Calculations on GeCO2Cl [C2/m, no. 12] with r2SCAN yield an average nearest-neighbor distance at the 4-coordinate Ge site of 2.314 Å.
With HSE06, we obtain for Ge2Zn3O5 [Cm] an average nearest-neighbor distance at the 4-coordinate Ge site of 2.228 Å.
Calculations on ordered Ge0.125Si0.875 [Cm, no. 8] with r2SCAN yield an average nearest-neighbor distance at the 4-coordinate Ge site of 2.392 Å.
Calculations on GeTe2 [P21/c, no. 14] with r2SCAN+D3(BJ) yield an average nearest-neighbor distance at the 4-coordinate Ge site of 2.604 Å.
With PBEsol, we obtain for Ge3P2As [C2/m, no. 12] an average nearest-neighbor distance at the 4-coordinate Ge site of 2.420 Å.
Calculations on Ge3CO8 [C2, no. 5] with PBEsol yield an average nearest-neighbor distance at the 4-coordinate Ge site of 1.766 Å.